DFT results

Al<sub>5</sub>NP<sub>3</sub>As in Imm2; PET-OMAD-S (machine-learned potential); VRH shear modulus G 43.97 GPa; E<sub>Hill</sub> 113.7 GPa; Poisson's ratio (Voigt–Reuss–Hill average) 0.293; empirically estimated Vickers hardness 6.640 GPa; longitudinal wave speed c<sub>L</sub> in a polycrystal 7.232 km s⁻¹; v<sub>t</sub> (polycrystal) 3.913 km s⁻¹
In<sub>5</sub>P<sub>2</sub>As<sub>2</sub>Sb in Imm2; PET-OMAD-S (machine-learned potential); VRH shear modulus G 24.44 GPa; E<sub>Hill</sub> 63.71 GPa; Poisson's ratio (Voigt–Reuss–Hill average) 0.303; empirically estimated Vickers hardness 3.691 GPa; longitudinal wave speed c<sub>L</sub> in a polycrystal 4.022 km s⁻¹; v<sub>t</sub> (polycrystal) 2.138 km s⁻¹
AgCuBaO<sub>2</sub> in C2/c; MACE-MPA-0 (machine-learned potential); VRH shear modulus G 15.69 GPa; E<sub>Hill</sub> 42.70 GPa; highest Gamma-point phonon wavenumber of the calculated cell 565.1 cm⁻¹; ΔH<sub>mix</sub> relative to BaCu<sub>2</sub>O<sub>2</sub> (I41/amd) and BaAg<sub>2</sub>O<sub>2</sub> (I41/amd) -6.670 meV per atom; Poisson's ratio (Voigt–Reuss–Hill average) 0.361; longitudinal wave speed c<sub>L</sub> in a polycrystal 3.412 km s⁻¹
Mo<sub>5</sub>Ta<sub>4</sub>W<sub>3</sub> in Imm2; EAM (force field); VRH shear modulus G 108.7 GPa; E<sub>Hill</sub> 284.6 GPa; highest Gamma-point phonon wavenumber of the calculated cell 232.1 cm⁻¹; ΔH<sub>mix</sub> relative to WMo<sub>3</sub> (Fm-3m) and WTa<sub>3</sub> (Fm-3m) -50.85 meV per atom; Poisson's ratio (Voigt–Reuss–Hill average) 0.309; longitudinal wave speed c<sub>L</sub> in a polycrystal 5.154 km s⁻¹
HgZn2Te3 in Imm2; Stillinger-Weber (force field); VRH shear modulus G 17.77 GPa; E<sub>Hill</sub> 47.49 GPa; Poisson's ratio (Voigt–Reuss–Hill average) 0.336; longitudinal wave speed c<sub>L</sub> in a polycrystal 3.308 km s⁻¹; v<sub>t</sub> (polycrystal) 1.644 km s⁻¹; elastic Debye temperature θ<sub>D</sub> 176.7 K
Bi2S2Se in Immm; PET-OMAD-S (machine-learned potential); VRH shear modulus G 15.33 GPa; E<sub>Hill</sub> 40.89 GPa; Poisson's ratio (Voigt–Reuss–Hill average) 0.334; longitudinal wave speed c<sub>L</sub> in a polycrystal 3.108 km s⁻¹; v<sub>t</sub> (polycrystal) 1.553 km s⁻¹; elastic Debye temperature θ<sub>D</sub> 168.2 K
Zn<sub>4</sub>SSe<sub>2</sub>Te in P-4m2; PET-MAD-S 1.6 (machine-learned potential); VRH shear modulus G 30.34 GPa; E<sub>Hill</sub> 77.86 GPa; elastic constant C<sub>11</sub> 107.3 GPa; elastic constant C<sub>12</sub> 26.32 GPa; elastic constant C<sub>13</sub> 47.03 GPa; elastic constant C<sub>33</sub> 83.81 GPa
LaY3TeSe3At4 in Cm; PET-MAD-S 1.6+D3(BJ) (machine-learned potential); VRH shear modulus G 7.18 GPa; E<sub>Hill</sub> 19.44 GPa; Poisson's ratio (Voigt–Reuss–Hill average) 0.354
In<sub>2</sub>CuAgS<sub>4</sub> in I-42m; DFT-PBEsol; VRH shear modulus G 21.17 GPa; E<sub>Hill</sub> 57.71 GPa; elastic constant C<sub>11</sub> 87.57 GPa; elastic constant C<sub>12</sub> 64.34 GPa; elastic constant C<sub>13</sub> 60.89 GPa; elastic constant C<sub>33</sub> 84.55 GPa
CrVZr<sub>2</sub> in R-3m; MACE-MPA-0 (machine-learned potential); VRH shear modulus G 30.29 GPa; E<sub>Hill</sub> 81.84 GPa; elastic constant C<sub>11</sub> 129.4 GPa; elastic constant C<sub>12</sub> 68.24 GPa; elastic constant C<sub>13</sub> 76.43 GPa; elastic constant C<sub>33</sub> 122.5 GPa
MoHf<sub>2</sub>N in Immm; PET-OMat-S (machine-learned potential); VRH shear modulus G 44.33 GPa; E<sub>Hill</sub> 121.9 GPa; Poisson's ratio (Voigt–Reuss–Hill average) 0.375; longitudinal wave speed c<sub>L</sub> in a polycrystal 4.296 km s⁻¹; v<sub>t</sub> (polycrystal) 1.919 km s⁻¹; elastic Debye temperature θ<sub>D</sub> 255.3 K
AuCa<sub>2</sub>P in R3m; PET-OMAD-S (machine-learned potential); VRH shear modulus G 18.55 GPa; E<sub>Hill</sub> 48.38 GPa; elastic constant C<sub>11</sub> 65.67 GPa; elastic constant C<sub>12</sub> 33.58 GPa; elastic constant C<sub>13</sub> 26.88 GPa; elastic constant C<sub>33</sub> 65.13 GPa